Calculated properties

At the r2SCAN level, TiTa5C3 (space group C2/m) shows a net spin moment of 0.00 μ_B/atom.
At the r2SCANh level, InGa7O12 (space group P-1) shows a calculated band-gap energy of 3.78 eV.
At the r2SCAN level, the (10-14) surface plane of Ca2ZnSn3 (space group P6_3/mmc) shows a surface energy σ of 0.68 J m-2.
According to r2SCAN, AcNiGa3 (space group I4mm) has a calculated band-gap energy of 0.00 eV.
According to HSE06, MgZr2O5 (space group C2/c) has a calculated minimum direct energy gap of 6.06 eV.
According to r2SCAN, CeNi4Ga (space group Cmmm) has a bulk modulus of 155 GPa.
At the r2SCAN level, the (010) surface plane of LiGe2N3 (space group Cmc2_1) shows a surface energy σ of 1.65 J m-2.
At the r2SCAN+rVV10 level, SiNF (space group Pmn21) shows a net spin moment of 0.00 μ_B/atom.
According to r2SCAN+U, K2NiO2 (space group I4/mmm) has a mass density of 2.85 g/cm3 and an energy relative to the most stable decomposition products of -27 meV/atom.
According to r2SCAN+rVV10, CsNa3P4O12·4H2O (space group Imm2) has a net spin moment of 0.00 μ_B/atom.
According to HSE06, AgBi5S8 (space group F-43m) has a formation energy from the elements of -0.30 eV per atom.
According to r2SCAN+rVV10, KMgP (space group P4/nmm) has a net spin moment of 0.00 μ_B/atom.